Computed values

When Fe2Ni8Ge (space group C2/m) is calculated with r²SCAN + SOC, the magnetocrystalline anisotropy constant is 0.11 MJ/m³, the anisotropy energy E_ani is 0.0083 meV per magnetic atom, the magnetocrystalline anisotropy field μ₀H_A is 0.28 T, the hardness parameter κ is 0.37 and the theoretical (BH)_max is 161 kJ/m³.
When Ni2RuRh2 (space group P-3m1) is calculated with r²SCAN + SOC, the magnetocrystalline anisotropy constant is -0.15 MJ/m³ and the anisotropy energy E_ani is -0.030 meV per magnetic atom.
We ran r²SCAN + SOC on GdYCu2O2S2 (space group P4mm) and found that its magnetocrystalline anisotropy constant is 0.16 MJ/m³ and its anisotropy energy E_ani is 0.12 meV per magnetic atom.
We ran r²SCAN + SOC on MnTi2Te6 (space group C2/m) and found that its magnetocrystalline anisotropy constant is 0.41 MJ/m³ and its anisotropy energy E_ani is 0.63 meV per magnetic atom.
We ran r²SCAN + SOC on Mg2Co3P (space group P63/mmc) and found that its magnetocrystalline anisotropy constant is 1.00 MJ/m³ and its anisotropy energy E_ani is 0.16 meV per magnetic atom.
When BaCrWO6 (space group C2) is calculated with r²SCAN + SOC, the magnetocrystalline anisotropy constant is 0.074 MJ/m³ and the anisotropy energy E_ani is 0.061 meV per magnetic atom.
When Ti8AuSn2 (space group C2/m) is calculated with r²SCAN + SOC, the magnetocrystalline anisotropy constant is 0.79 MJ/m³ and the anisotropy energy E_ani is 0.12 meV per magnetic atom.
We ran r²SCAN + SOC on NiPdPtZn (space group I-4m2) and found that its magnetocrystalline anisotropy constant is 1.46 MJ/m³, its anisotropy energy E_ani is 0.50 meV per magnetic atom, its magnetocrystalline anisotropy field μ₀H_A is 12 T, its hardness parameter κ is 4.60 and its theoretical (BH)_max is 17 kJ/m³.
We ran r²SCAN + SOC on Ba2ThTcO6 (space group Fm-3m) and found that its magnetocrystalline anisotropy constant is 0.016 MJ/m³ and its anisotropy energy E_ani is 0.016 meV per magnetic atom.
We ran r²SCAN + SOC on Fe2MnGa (space group I4/mmm) and found that its magnetocrystalline anisotropy constant is -2.18 MJ/m³ and its anisotropy energy E_ani is -0.23 meV per magnetic atom.
When NiPd4Pt2 (space group Cmmm) is calculated with r²SCAN + SOC, the magnetocrystalline anisotropy constant is 0.036 MJ/m³ and the anisotropy energy E_ani is 0.023 meV per magnetic atom.
When ZrMn6Si6 (space group P6/mmm) is calculated with r²SCAN + SOC, the magnetocrystalline anisotropy constant is 0.090 MJ/m³ and the anisotropy energy E_ani is 0.016 meV per magnetic atom.
When LaVNiP2 (space group I-4m2) is calculated with r²SCAN + SOC, the magnetocrystalline anisotropy constant is 0.40 MJ/m³, the anisotropy energy E_ani is 0.22 meV per magnetic atom, the magnetocrystalline anisotropy field μ₀H_A is 3.8 T, the hardness parameter κ is 2.67 and the theoretical (BH)_max is 14 kJ/m³.
We ran r²SCAN + SOC on NbNiSi2 (space group P4/nmm) and found that its magnetocrystalline anisotropy constant is 0.33 MJ/m³ and its anisotropy energy E_ani is 0.11 meV per magnetic atom.
When LaCoRh2B (space group P4/mmm) is calculated with r²SCAN + SOC, the magnetocrystalline anisotropy constant is -0.069 MJ/m³ and the anisotropy energy E_ani is -0.032 meV per magnetic atom.
We ran r²SCAN + SOC on Co2C (space group Pnnm) and found that its magnetocrystalline anisotropy constant is 1.13 MJ/m³ and its anisotropy energy E_ani is 0.095 meV per magnetic atom.